Computed values

At the r2SCAN+U fit to orders level, Cl6NiRb2V (space group Fm-3m) (transition: Curie) shows a θ_CW (fit to energies of magnetic configurations) of 129 K, a magnon bandwidth from energy mapping of 60 meV and a spin-wave stiffness constant from a fit to the energies of magnetic configurations of 118 meV Å². At the r2SCAN+U fit to orders level, ZnCo3O4 (space group Pm) (transition: Néel) shows a θ_CW (fit to energies of magnetic configurations) of -255 K. According to r2SCAN+U fit to orders, Co2NiO3 (space group P-3m1) (transition: Néel) has a θ_CW (fit to energies of magnetic configurations) of -219 K, a magnon bandwidth from energy mapping of 108 meV and a magnon velocity from energy mapping of 23.0 km s⁻¹. At the r2SCAN+U fit to orders level, F5Fe2NaO (space group Imm2) (transition: Néel) shows a θ_CW (fit to energies of magnetic configurations) of -976 K, a magnon bandwidth from energy mapping of 89 meV and a magnon velocity from energy mapping of 29.5 km s⁻¹. At the r2SCAN fit to orders level, Ca2LuRuO6 (space group P42/n) (transition: Néel) shows a θ_CW (fit to energies of magnetic configurations) of -214 K. According to r2SCAN fit to orders, CuLiMn2P2 (space group P-4m2) (transition: Néel) has a θ_CW (fit to energies of magnetic configurations) of -2319 K, a magnon bandwidth from energy mapping of 185 meV and a magnon velocity from energy mapping of 62.0 km s⁻¹. At the r2SCAN+U fit to orders level, rhombohedral lanthanum nickel manganite (space group R-3) (transition: Curie) shows a θ_CW (fit to energies of magnetic configurations) of 340 K, a magnon bandwidth from energy mapping of 184 meV and a spin-wave stiffness constant from a fit to the energies of magnetic configurations of 152 meV Å². In the lab, LaMn0.5Ni0.5O3 (alloy, orthorhombic, Pnma) shows a Curie-Weiss temperature of 300 K. According to r2SCAN+U fit to orders, Ni7O8 (space group Fm-3m) (transition: Néel) has a θ_CW (fit to energies of magnetic configurations) of -418 K, a magnon bandwidth from energy mapping of 114 meV and a magnon velocity from energy mapping of 38.8 km s⁻¹.